Computed values

At the r²SCAN level, perovskite SrIrO3 (Pnma) shows an iridium site moment of 0.46 μ_B.

According to r2SCAN+rVV10, Ag3ReCl8 (C222) has a rhenium site moment of 1.64 μ_B.